1. gaseous CHClI, name: chloroiodomethyl radical: CCSD(T)//ωB97X-D3(BJ) (remark: not checked against measurements) IE_v 8.07 eV, electron affinity (vertical) 0.65 eV, adiabatic electron affinity E_ea 1.69 eV, VDE (anion) 2.62 eV
2. amorphous Zn2SiO4, reaction Zn-O + H2O → Zn-OH + H-O of one molecule with one Zn-O bond, at one 1.93 Å bond picked for a low transition state, with the attacked Zn bonded to 4 O, and the leaving O to 1 Si and 2 Zn at angles of 107° and 117° to the bond: r2SCAN on r2SCAN+rVV10 geometries (remark: barely checked against measurements; a learned potential made the glass; other bonds change too; probably about 0.2 eV too low, to judge by coupled cluster on molecules; the search is unsure in glasses with a metal; includes the molecule's move from another atom, where it may react more easily; the attacked bond doesn't fully break) transition-state energy above the molecule's lowest state beside the bond 0.26 eV
3. cleavage of chlorine from surface-bound AlClF, with AlF and Cl both staying adsorbed, on Al₃Ti(110) terminated by aluminum: rev-vdW-DF2 (remark: this method missed its lab check) activation energy from the adsorbed reactant 0.45 eV
4. the aqueous conversion of [Cu(NH3)(H2O)4]²⁺ (square pyramidal, doublet) to [Cu(NH3)(H2O)3]²⁺ (square planar, doublet), balanced by liquid water: ωB97M-V/SMD//B3LYP-D4 with no outer waters (remark: not checked against measurements) ΔG° at 25 °C 16.9 kJ/mol